Simulation summary

MeCpH adsorbed on hydroxylated α-Al2O3(0001), with 15.3 bridging OH per nm², coverage 0.73 per nm², intact; HSE06-D3//r2SCAN+rVV10 (remark: not checked against measurements); energy of adsorption, negative when adsorption is favorable -0.72 eV
N2 on partially silylated alpha-cristobalite SiO2(101) with 2.4 OSiMe3 and 2.4 OH per nm², 0.61 intact molecules per nm²; HSE06-D3//r2SCAN+rVV10 (remark: not checked against measurements; one of several forms of this termination); energy of adsorption, negative when adsorption is favorable -0.21 eV
dicobalt hexacarbonyl tert-butylacetylene adsorbed on Si(111), with one CH3 on each top Si atom, coverage 0.87 per nm², intact; r2SCAN+rVV10 (remark: not checked against measurements); energy of adsorption, negative when adsorption is favorable -0.72 eV
1,2,4-triazole adsorbed on bare Ru(0001), 0.99 intact molecules per nm²; rev-vdW-DF2 (remark: the same calculation in r2SCAN+rVV10 missed its lab check); energy of adsorption, negative when adsorption is favorable -1.33 eV
SiMe3Cl adsorbed on amorphous Si3N4 with 4.3 NH2 and 4.3 NH per nm², 0.86 intact molecules per nm²; RPBE-D3//r2SCAN+rVV10 (remark: not checked against measurements; one small patch, and a learned potential made the glass; the surface is metastable, as it has a lower form); energy of adsorption, negative when adsorption is favorable -0.57 eV
2,2,6,6-tetramethyl-3,5-heptanedione (enol) adsorbed on Mo(110), with half a layer of O in threefold hollows (2×1), coverage 0.55 per nm², intact; rev-vdW-DF2 (remark: not checked against measurements; at best metastable, as a reacted form is lower in r2SCAN+rVV10); energy of adsorption, negative when adsorption is favorable -1.05 eV
adsorbed H2S on the hydroxylated (-111) surface of monoclinic HfO2, with 2.3 terminal and 2.3 bridging OH groups per nm², 0.76 intact molecules per nm²; RPBE-D3//r2SCAN+rVV10 (remark: not checked against measurements); energy of adsorption, negative when adsorption is favorable -0.80 eV